{"compound": "amorphous InGaZnO4 (cooled at 270 K/ps)", "system": "O atom (bonded to 2 In, 1 Ga and 1 Zn at 1.84 to 2.42 Å), defect-free, quenched sample 3", "method": "LAK on r²SCAN geometries", "remark": "such values missed their lab check; a learned potential made the glass", "quadrupole coupling C_Q of ¹⁷O [MHz]": 4.82}